Computed values

C14 zirconium dialuminide in P6<sub>3</sub>/mmc by r²SCAN => mean atomic volume 17.6 Å^3/atom
Ca<sub>3</sub>Au<sub>4</sub> intermetallic in R-3, (4-3-11) surface by r²SCAN+rVV10 => surface energy 0.91 J m-2